First-principles data

* the reaction Ru(CH2CHCHCH2)(PhEt)(g) + 8 CH3OH(g) → Ru(s) + 8 CO(g) + 12 CH4(g), PhEt: ethylbenzene: rev-vdW-DF2 (remark: this method missed its lab check, putting depositions too far uphill) electronic energy change of the reaction, ΔE -0.46 eV, Gibbs reaction energy at 200 °C, all gases at 1 bar each -8.97 eV, Gibbs reaction energy at 300 °C, all gases at 1 bar each -10.49 eV, Gibbs reaction energy at 400 °C, all gases at 1 bar each -11.99 eV
* β-gallium oxide (C2/m), pair made of the Ga vacancy and a N atom occupying an O lattice site, charge +3, spin 1/2, on the Ga site with 4 O at a mean 1.84 Å and the O site with 3 Ga at a mean 1.91 Å, about Cs symmetry, nucleus: O with 3 Ga at 1.86 to 1.92 Å, 3.89 Å from the atom with the most spin: r²SCAN on HSE06 geometries C_Q(¹⁷O) 5.92 MHz, Voronoi atomic spin population ρ 0.010 electrons
* gaseous Ga(NHMe)3, name: tris(methylamido)gallium: ωB97X-D3(BJ) center–ligand internuclear distance R(Ga–N) 1.821 angstrom, N–Ga–N angle 120 degrees
* solid C12H26Br2N2Si (SMILES CC1C(C)N(C(C)(C)C)[Si](Br)(Br)N1C(C)(C)C), molecular crystal, space group P21/c, 4 formula units per primitive cell, an ordered model of a disordered crystal: rev-vdW-DF2 (remark: this method missed its lab check on differences between like compounds; this functional's sublimation energies depend on the pseudopotentials) static energy of sublimation ΔE_sub, phonons and molecular vibrations excluded 102.7 kJ mol⁻¹, molar enthalpy of sublimation at T = 298 K, taken as the electronic sublimation energy minus 2RT 97.8 kJ mol⁻¹, negative of the intermolecular lattice energy 105.2 kJ mol⁻¹, monomer relaxation energy E(optimized) − E(crystal geometry) -2.5 kJ mol⁻¹
* amorphous Ga-Zn oxide (Ga:Zn = 1:1), O atom (neighbours Ga at 1.84 Å (which has 3 O), Ga at 1.87 Å (4 O), Zn at 1.94 Å (3 O); 2.91 Å from the defect) at an O vacancy (charge +1; the missing O was bonded to 2 Ga and 2 Zn; nearest metals Ga at 1.9 Å, Zn at 1.9 Å, Zn at 2.5 Å, Zn at 3.0 Å and Ga at 3.1 Å): LAK on r²SCAN geometries (remark: a learned potential made the glass; this form is never the stable one in HSE06) integrated s spin density within the atom's PAW sphere 0.010 electrons, p spin population ρ_p inside the atom's PAW sphere 0.043 electrons
* Be + Ag system (two neutral atoms in free space), lowest electronic state found, unrestricted calculation: scalar-relativistic r²SCAN difference between the numbers of majority- and minority-spin electrons at 1.5 Å 1, difference between the numbers of majority- and minority-spin electrons at 1.6 Å 1, difference between the numbers of majority- and minority-spin electrons at 1.8 Å 1, difference between the numbers of majority- and minority-spin electrons at 2 Å 1
* interstitial H near the interface of SiO2 on the polar faces of 4H-SiC, 7.0 Å into the 4H-SiC from interface 2, the C face, (000-1), of 4H-SiC against SiO2, bonded to 1 C + 1 Si at charge +1, bonded to 4 Si at charge -1: TASK (remark: one site in one model; the same calculation in HSE06 missed its lab check) defect level (+1/-1) above E_V of 4H-SiC 1.49 eV
* a-InGaO (In:Ga = 3:1), 13 non-hydroxyl O atoms (those within 4 Å of the defect) at interstitial H (charge +1; as a hydroxyl; nearest metals In at 2.5 Å, In at 2.6 Å, In at 2.8 Å, In at 2.9 Å and In at 2.9 Å): r2SCAN (remark: not checked against measurements; a learned potential made the glass; without the cell's charged background, about 0.2 eV higher per unit of positive charge) average initial-state O 1s core-level binding energy shift relative to the same atoms in the defect-free structure 0.16 eV
* non-crystalline HfAl₂O₅, reaction Al-O + H2O → Al-OH + H-O of one molecule with one Al-O bond, at one 1.96 Å bond picked as typical, with the attacked Al bonded to 6 O, and the leaving O to 4 Al at angles of 92°, 102° and 166° to the bond, in the product: r²SCAN+rVV10 (remark: a learned potential made the glass; other bonds change too; the molecule falls apart with no barrier) internuclear distance r between the attacked aluminum and the leaving oxygen 2.97 angstrom, Al–O distance (attacked atom to the molecule's O) 1.97 angstrom, distance between the O of the molecule and the transferred H 1.34 angstrom, r(leaving O···transferred H) 1.01 angstrom
* gas-phase dissociative electron attachment e⁻ + AlMe2(OH) → AlMe2 + OH⁻: r²SCAN-D4//ωB97X-D3(BJ) (remark: not checked against measurements) thermodynamic threshold energy at 0 K 3.80 eV
* perovskite SrTiO₃:Ba (1 Ba_Sr per 4 f.u.), (001) film at +1% biaxial strain, space group Pmm2, pseudocubic axes a ≤ b: PBEsol on r²SCAN+rVV10 geometries (remark: not checked against measurements; for one orientation of the dopants) mean Z*_aa(Ti) 6.43 e, mean Ti BEC along b 6.43 e, mean titanium Born dynamical charge along c 7.15 e, mean Z*_aa(O) -3.02 e, mean O BEC along b -3.02 e, mean oxygen Born dynamical charge along c -3.25 e
* elementary step Nb(CH₃)₃Cl₂(ads) + Si(ads) → Nb(CH₃)₃Cl(ads) + SiCl(ads) on the Si-terminated (101̄2) surface of NbSi₂: optB88-vdW//rev-vdW-DF2 (remark: the same calculation in rev-vdW-DF2 missed its lab check; the saddle has no imaginary mode on a rigid slab) energy barrier measured from the isolated adsorbed reactants 0.64 eV
* amorphous SiO₂ with a surface OH density of 4.1 nm⁻², O atom (in H2HfO2; bonded to H and Hf; one of 2 alike) of the adsorbed product of the step O-H* + O-Hf(OH)3* → (O)2Hf(OH)2* + H2O (earlier: HfCl4 binds at O-H and loses Cl as HCl, then H2O replaces the grafted group's Cl with OH, releasing HCl (three times)), adsorbate coverage of 0.69 per nm²: PBEsol ΔSCF on r²SCAN+rVV10 geometries (remark: not checked against measurements; one small patch, and a learned potential made the glass; the surface is metastable, as it has a lower form; the product may have lower forms) O 1s binding energy shift relative to O bonded to 2 H in gas-phase H₂O -1.93 eV
* Pca2_1 Hf₀.₅Zr₀.₅O₂:V with 12.5% V and 3.12% charge-compensating vacancies, both on the cation sublattice, mechanically free, single Zr₁₄Hf₁₃V₄O₆₄ SQS, monodomain, long axis as 1, polarization as 3, sign of P taken from the fluorite reference: PBEsol (remark: not checked against measurements) piezoelectric strain coefficient d33,f of a laterally clamped film, along c -10.19 pm/V
* gaseous GaH3(PMe3), name: trihydrido(trimethylphosphine)gallium: r²SCAN-D4//ωB97X-D3(BJ) (remark: not checked against measurements; the ion is at best metastable; a dipole-bound anion wouldn't show in this basis) adiabatic electron affinity (anion is a weakly bound complex of fragments) -0.39 eV
* atomic Br adsorbed on N-terminated ε-TaN(10-11): RPBE//rev-vdW-DF2 (remark: the same calculation in rev-vdW-DF2 missed its lab check) energy of adsorption (negative = exothermic) -3.75 eV, E_f (vs. HBr(g), H₂(g)) -2.16 eV
* Rh (Fm-3m), free-standing 1.76 nm thick (111) film, 8 atomic layers, with 8 N atoms/nm² adsorbed in an ordered layer on the top face, 300 K, current along [10-1]: RPBE on rescaled r²SCAN geometries (remark: not checked against measurements; functionals differ widely on its moments) ballistic conductance per unit width at E − E_F = -0.2 eV 35.5 G₀/nm, ballistic conductance per unit width at E − E_F = -0.1 eV 36.4 G₀/nm, ballistic conductance per unit width at E − E_F = +0.1 eV 33.5 G₀/nm, ballistic conductance per unit width at E − E_F = +0.2 eV 32.5 G₀/nm
* interstitial F at the coincidence interface of Al-terminated θ-CuAl2(001) with two sheets of graphene, most stable site, one solute atom per 1.08 nm², matched at 3:20 surface cells, rotated by 15°, graphene strained by 3.5% and -0.4%: r²SCAN+rVV10 (remark: an idealized interface, with no sites tried inside the graphene) distance from the F solute to the nearest Al atom 1.82 angstrom, volume of the Voronoi polyhedron around the F solute 15.9 Å3
* non-crystalline TiO₂, reaction Ti-O + H2O → Ti-OH + H-O of one molecule with one Ti-O bond, for one 1.92 Å Ti–O bond chosen for its low-energy transition state, attacked Ti coordinated by 5 O, leaving O by 3 Ti, Ti–O–Ti angles 105° and 114° to that bond: r²SCAN+rVV10 (remark: this method missed its lab check on reaction energies; a learned potential made the glass; other bonds change too; the search is unsure in glasses with a metal; the attacked bond doesn't fully break) Gibbs energy of reaction Δ_rG (25 °C, all partial pressures 1 bar) -0.06 eV, Gibbs energy of reaction Δ_rG (400 °C, all partial pressures 1 bar) 0.58 eV, Gibbs energy of reaction Δ_rG (900 °C, all partial pressures 1 bar) 1.38 eV
* 180° wall with an (010) wall plane in the polar o-phase (Pca2_1) of HfO₂, ε_biaxial = +1% in the plane perpendicular to the polar axis, tetragonal pattern preserved, polar layers in register: r²SCAN+rVV10 d_mean(Hf) inside a domain 2.153 angstrom, Hf mean bond length (domain wall) 2.171 angstrom, Hf mean bond length (moving domain wall, transition state) 2.236 angstrom
* heavily doped InGaZnO₄ (R3m) in which 1.4×10²¹ tungsten atoms per cm³ replace 11.1% of the zinc atoms, crystalline, Ga and Zn in distinct layers, ordered neutral dopants, lattice constants fixed at pristine r2SCAN values, dopant site symmetry m, SOC neglected: r2SCAN (remark: not checked against measurements) VBM shift upon doping, with host-core alignment -0.210 eV, valence-band-edge spectral weight after doping 60 %, W-projected weight of the valence-band edge 0.3 %, minority-spin VBM minus majority-spin VBM 0.005 eV, shift of the conduction band minimum on doping, referenced to the host atomic cores -0.083 eV, spectral weight retained by the conduction band edge 99 %
* gaseous Mo(NtBu)2H, name: bis(tert-butylimido)hydridomolybdenum: binary-encounter-Bethe (BEB) theory on Hartree-Fock orbitals with an ωB97M-V threshold (remark: not checked against measurements; Hartree-Fock's electronic state may differ from DFT's) total ionization cross section at an incident electron energy of 50 eV 27.5 Å², total ionization cross section at an incident electron energy of 70 eV 29.4 Å², total ionization cross section at an incident electron energy of 100 eV 28.8 Å², total ionization cross section at an incident electron energy of 200 eV 23.0 Å², total ionization cross section at an incident electron energy of 500 eV 13.5 Å², total ionization cross section at an incident electron energy of 1000 eV 8.22 Å²
* β-silicon nitride, pair made of a B atom occupying a Si lattice site and a B atom occupying a Si lattice site, charge -1, spin 1/2, about Cs symmetry, nucleus: Si with 4 N at 1.73 to 1.81 Å, 1.81 Å from the atom with the most spin: r²SCAN on HSE06 geometries (remark: the isotropic part lacks core polarization) isotropic part of the ²⁹Si hyperfine tensor 34.2 MHz, anisotropic ²⁹Si hyperfine constant b (A∥ = a + 2b) -0.64 MHz
* the product complex of the gas-phase silylation Ru(dmpd)2 + SiH4 → Ru(SiH3)(dmpd) + Hdmpd, singlet; Hdmpd: 2,4-dimethyl-1,3-pentadiene, dmpd: 2,4-dimethylpentadienyl: ωB97X-D3(BJ) separation of the hydrogen and carbon atoms between which the reaction forms a bond 1.10 angstrom, MBO(H–C) for the bond formed during the reaction 0.95
* the reaction NH3* → NH2* + H* on Mo/Si-terminated tetragonal MoSi2(110): rev-vdW-DF2 (remark: not checked against measurements) reaction energy at infinite separation of the adsorbed species 0.08 eV
* SiF₂N(CH₃)₂ adsorbed on the (111) facet of CoSi₂ with Si as the terminating layer: rev-vdW-DF2 q_Bader(ads) -0.22 e, work function change upon adsorption at one adsorbate per 1.12 nm² -0.54 eV, largest harmonic frequency of the adsorbed species 3057 1/cm
* amorphous InGaZnO₄ (a-InGaZnO₄), O atom (bonded to 1 In and 2 Ga; 2.90 Å from the defect) at an O vacancy holding one H (charge +1; as H on metal; the missing O was bonded to 3 In and 1 Ga; nearest metals In at 2.2 Å, Ga at 2.3 Å, In at 2.3 Å, In at 2.7 Å and Ga at 3.6 Å): r2SCAN (remark: not checked against measurements; a learned potential made the glass; without the cell's charged background, about 0.2 eV higher per unit of positive charge; with the core hole its sign may differ) initial-state ΔBE(O 1s) vs. the O mean in the defect-free film 0.12 eV, O 1s BE shift (initial state only, same atom, defective minus pristine) -0.03 eV
* a-InZnO (In:Zn = 1:3), O atom (bonded to 1 In and 3 Zn; 3.13 Å from the defect) at an O vacancy (charge 0; the missing O was bonded to 2 In and 2 Zn; nearest metals Zn at 1.6 Å, Zn at 1.8 Å, In at 1.9 Å, In at 2.8 Å and Zn at 2.9 Å): LAK on r²SCAN geometries (remark: such values missed their lab check; a learned potential made the glass) oxygen-17 quadrupolar coupling C_Q 3.43 MHz
* the reaction Ta(CH3)F4* + H* → TaF4* + CH4* on Al-terminated Al3Ta(110): optB88-vdW//rev-vdW-DF2 (remark: this method puts whole depositions too far uphill) reaction energy at infinite separation of the adsorbed species -0.60 eV
* electron-induced dipolar dissociation of gaseous SnF(OH) into F⁻ and Sn(OH)⁺: B2GP-PLYP-D3(BJ)//ωB97X-D3(BJ) (remark: not checked against measurements) thermodynamic threshold energy at 0 K 8.60 eV
* AlN (aluminum nitride), Hf atom occupying an Al lattice site, minimum-energy configuration at every charge state: HSE06 (remark: not checked against measurements) ΔE^f (q = 0, hydrostatic, ΔV/V_0 = -1.5%) 192 meV, ΔE^f (q = 0, hydrostatic, ΔV/V_0 = +1.5%) -187 meV, ΔE_form (-2% biaxial strain, (001) plane, q = 0) 392 meV, ΔE_form (+2% biaxial strain, (001) plane, q = 0) -424 meV, E_form(ε = -1%) − E_form(ε = 0), uniaxial σ ∥ [100], q = 0, lowest-energy orientation 62 meV, E_form(ε = +1%) − E_form(ε = 0), uniaxial σ ∥ [100], q = 0, lowest-energy orientation -80 meV
* clean Cu(111), tetrakis(dimethylamido)zirconium adsorbed, cell footprint 0.88 nm²: transition-state theory on rev-vdW-DF2//r²SCAN+rVV10 (remark: this method missed its lab check on desorption; crowded by its periodic images) molecular desorption activation energy from the local Arrhenius slope at 250 °C 1.36 eV, base-10 logarithm of the rate constant for desorption of the intact molecule in s⁻¹ at 150 °C 6.3, base-10 logarithm of the rate constant for desorption of the intact molecule in s⁻¹ at 250 °C 9.4, base-10 logarithm of the rate constant for desorption of the intact molecule in s⁻¹ at 350 °C 11.5, base-10 logarithm of the rate constant for desorption of the intact molecule in s⁻¹ at 450 °C 13.0